Computed values

When a sheet of ZnPS3 (space group R-3) (4 layers) is calculated with HSE06+D3, the cleavage energy Ecl is 0.23 J/m2.
When a nanosheet of InAuTe2 (space group No. 49) (N = 4 layers) is calculated with PBEsol+D4, the cleavage energy Ecl is 0.49 J/m2.
When a nanosheet of As2Se3 (arsenic selenide) (space group No. 12) (1-layer) is calculated with rev-vdW-DF2, the cleavage energy Ecl is 0.40 J/m2.
When a nanosheet of Ta3CSe3 (space group No. 148) (1-layer) is calculated with r2SCAN+D3(BJ), the cleavage energy Ecl is 0.53 J/m2.
When a nanosheet of ZnSnS2 (space group No. 8) (1-layer) is calculated with rVV10, the cleavage energy Ecl is 0.45 J/m2.
We ran r2SCAN+rVV10 on a nanosheet of SnInSe3 (space group No. 162) (N = 2 layers) and found that its cleavage energy Ecl is 0.26 J/m2.
We ran r2SCAN+rVV10 on a nanosheet of Sn2Te3 (space group No. 62) (N = 2 layers) and found that its cleavage energy Ecl is 0.43 J/m2.
We ran r2SCAN+D3(BJ) on a sheet of Zr2TaSe6 (space group R-3) (1 layer) and found that its cleavage energy Ecl is 0.40 J/m2.